| compound | symmetry | system | theory | result |
|---|---|---|---|---|
| Sc4O | No. 64 | - | r²SCAN+rVV10 | density of states within about 0.2 eV of the Fermi level 1.583 states/eV per atom |
| CdAg2STe | No. 156 | - | PBEsol | elastic constant C11 72.60 GPa; elastic constant C12 69.54 GPa; elastic constant C13 46.97 GPa; elastic constant C33 78.45 GPa; elastic constant C44 5.68 GPa |
| In5N2Sb3 | No. 44 | -0.8% axial strain in the [010] direction | PBEsol | volume 23 Å³/atom |
| Cd5SnS3Te3 | No. 8 | - | PBEsol | density of states within about 0.4 eV of the Fermi level 0.179 states/eV per atom |